DFT results

We ran DFT-PBEsol on a neutral Nb monovacancy (3-fold site) in C1 Nb6 P2 (space group C2/m) (27-atom cell, from the pure elements) and found that its defect formation energy is 3.18 eV.

When Cd replacing Ge in orthorhombic copper metagermanate (1 in 6) is calculated with DFT (LDA) (remark: not the ground state), the theoretical E_gap (HOMO-LUMO) is 0.041 eV.

When Be1 Hg3 S3 Te1 (space group Amm2) is calculated with DFT-PBEsol, the volume is 24.4 Å³/atom.

When A15 Nb3Ge (space group Pm-3n) is calculated with DFT-PBEsol, the formation energy from the elements is -0.34 eV per atom.